1. tetragonal PtBaN (P4₂/mmc), Pb-for-Pt substitution (Pb_Pt), 1 in 8: SCAN density of states N(E) averaged over approximately EF ± 0.4 eV 0.390 states/eV per atom
2. orthorhombic Ag₂ClF₂ (Fddd), Se-for-Cl substitution (Se_Cl), 1 in 6: PBEsol density of states N(E) averaged over approximately EF ± 0.4 eV 0.495 states/eV per atom
3. trigonal CuAu₂Y₃Mg₃ (P31m): PBEsol density of states N(E) averaged over approximately EF ± 0.4 eV 0.777 states/eV per atom
4. trigonal Bi₄InSe₇ (P3̄m1): LDA density of states N(E) averaged over approximately EF ± 0.4 eV 0.240 states/eV per atom
5. Mg3Pd12Al (P4/mmm), neutral Al-on-Mg antisite (site 2 of 2), 32-atom cell: r2SCAN+SOC density of states N(E) averaged over approximately EF ± 0.4 eV 0.775 states/eV per atom
6. rhombohedral Zn₃CoMg₂ (R3̄m), neutral Co vacancy (V_Co), 24-atom cell: PBEsol density of states N(E) averaged over approximately EF ± 0.4 eV 0.491 states/eV per atom, spin polarisation in the vicinity of the Fermi level -1.29 %, net spin magnetic moment per cell 0.209 μB, highest spin moment of any atom 0.065 μB
7. tetragonal GaFe₅P (P4/mmm), neutral Ga-on-P antisite defect (Ga_P), 28-atom cell: OFR2 density of states N(E) averaged over approximately EF ± 0.4 eV 0.586 states/eV per atom, spin polarisation in the vicinity of the Fermi level -60.04 %, net spin magnetic moment per cell 42.01 μB, highest spin moment of any atom 2.328 μB
8. Ca2AgGa5 (P21/m), neutral C interstitial, 32-atom cell: PBEsol density of states N(E) averaged over approximately EF ± 0.4 eV 0.318 states/eV per atom
9. trigonal Al₄Ga₁₂AsN₁₃P₂ (P3m1), middle pair: PBEsol density of states N(E) averaged over approximately EF ± 0.4 eV 0.044 states/eV per atom
10. MgNi2O4 (C2/m), Ge substituting for Ni (site 1 of 3), 1 in 8: vdW-DF2 (remark: doubtful: the average over energy may be far from the value at the Fermi level itself, and can even change the other way) density of states N(E) averaged over approximately EF ± 0.4 eV 0.298 states/eV per atom
11. orthorhombic RuTiSi (Pnma), Ge-for-Si substitution (Ge_Si), 1 in 8: PBEsol density of states N(E) averaged over approximately EF ± 0.4 eV 0.589 states/eV per atom
12. tetragonal ordered Rh₂ZnSn₀.₅Si₀.₅ (P4/mmm), neutral C in an interstitial position (Cᵢ), 32-atom cell: PBEsol density of states N(E) averaged over approximately EF ± 0.4 eV 0.312 states/eV per atom